At the rev-vdW-DF2 level, outward diffusion of B at the Mo/Si-terminated tetragonal MoSi2(110) surface (1.9 B atoms/nm², from its most stable site 2.15 to 4.3 Å deep to that up to 2.15 Å deep) (remark: not checked against measurements; a lower minimum on the inner side makes the barrier from there higher; the saddle leads to a state with a displaced host atom) shows an Ea (overall, without ZPE) of 1.10 eV, a zero-point energy correction to the barrier of -0.04 eV and a preexponential factor A at 300 °C of 9.9e+12 s⁻¹.
According to PBEsol on r2SCAN+rVV10 geometries, a free-standing (001) film of 6 cation layers cut from polar orthorhombic (Pca21) ZrO2 (polar axis c, 1×2 cell, with 2 × (OH⁻ added on the positive face and H⁺ added on the negative face), doped with 1 La for Zr and 1 F for O per 53 Å² cell, dopants in the middle layers) (remark: not checked against measurements; includes a rearrangement of a face; sensitive to the arrangement of H; its sign can depend on which middle layer the dopants took) has a vacuum-level offset of the doped film minus that of the undoped film (positively polarized surface relative to negatively polarized surface) of -1.01 eV.